DFT results

gallium mononitride, Be_Ga, charge -1, C3v symmetry, local vibrational mode: the 2nd highest of 2, in a phonon gap by r2SCAN (remark: its lab check passed, but had no case like this) -> harmonic ¹⁴N → ¹⁵N isotope shift for an N atom 1.83 Å from the defect Be atom -5.2 cm-1
(100) surface of Si0.5Ge0.5, reconstructed p(2×2) with buckled dimers and initially bare, after adsorbing 9.8 Br per square nanometre, 1.23 nm² cell by r2SCAN+rVV10 (remark: a rebuilt layer, which a real surface needn't reach; one random arrangement of the alloy) -> initial mean Bader charge of surface Si later bonded to 1 added Br 0.06 e, average Bader charge on surface Si atoms with 1 added Br, after surface modification 0.65 e